First-principles data

formula  symmetry  case  functional  remark  result
CuC5N2H5I  P-1  (121) surface, ending in H over I  r²SCAN+rVV10  -  outward displacement of the outermost H atoms relative to the slab centre 0.15 Å
BiSnBS4  P21, no. 4  S monovacancy, Wyckoff site 2a, (x, y, z) = (0.1, 0.48, 0.92), atomic chemical potentials minimizing the defect formation energy  r²SCAN+rVV10 with HSE06 band edges  further charges may be stable  ΔE_f(q = +2) with the Fermi energy at the VBM -0.17 eV; ΔE_f(q = +1) with the Fermi energy at the VBM 0.58 eV; ΔE_f(q = 0) with the Fermi energy at the VBM 1.40 eV
pyrochlore lutetium dititanate  -  -  r²SCAN  -  calculated minimum direct band gap 3.13 eV
In2Se3  Cc  As on Se's site, site 4a at 0.18 0.08 0.39  r²SCAN+rVV10 with HSE06 band edges  -  emission linewidth at 300 K for electron capture by the 0 charge state 0.24 eV
lithium ammonium sulphate (NH4LiSO4)  Pna21, no. 33  (110) surface plane, O-terminated, with 2 H beneath  r²SCAN  -  E − E_VBM of occupied surface states 0.39 eV; E_CBM − E_SS (lowest unoccupied surface state) 0.16 eV; directionally averaged tensile surface stress 0.0 N/m
SrGaAlTe4  P4/nbm  (210) surface, ending in Te over Sr (out of SrGaAl), Te, Te, GaAl (out of SrGaAl) and Te  r²SCAN+rVV10  -  outward displacement of the outermost Te atoms relative to the slab centre 0.07 Å
scheelite-type ScVO4  I41/a  N on O's site  HSE  further charges may be stable  ε(1+/3+) − E_v 1.91 eV; E_c − ε(1+/3+) 2.07 eV; ε(1-/1+) − E_v 2.06 eV; E_c − ε(1-/1+) 1.92 eV
InxB1−xAs (x = 0.933)  F-43m, no. 216  randomly mixed alloy  r²SCAN+rVV10  -  mixing enthalpy ΔH_mix 47.9 meV/atom; alloy interaction parameter 1.538 eV per shared site; mass per unit volume 5.65 g/cm³; excess volume relative to Vegard's law -0.2 %
MgGa4O7  C2/c  Zn on Ga's site, site 8f at 0.12 0.44 0.71, in the growth that favours it most  r²SCAN with HSE06 band edges  -  ΔE_f(q = +1) with the Fermi energy at the VBM 1.85 eV; ΔE_f(q = 0) with the Fermi energy at the VBM 1.89 eV; ΔE_f(q = -1) with the Fermi energy at the VBM 3.55 eV
Ag2CdSiSe4  I-42m  self-trapped electron  r²SCAN+rVV10  no self-trapped carrier was found  self-trapping energy E_ST 0.00 eV
Cu2BeSiSe4  I-42m, no. 121  Se-site N, optimal growth conditions for forming the defect  r²SCAN with HSE06 band edges  -  ΔE_f(q = 0) with the Fermi energy at the VBM 2.57 eV; ΔE_f(q = -1) with the Fermi energy at the VBM 2.65 eV
Zr4CuP  P4/mcc  (100) surface, ending in Zr over Zr and P  r²SCAN  -  vacuum work function 3.40 eV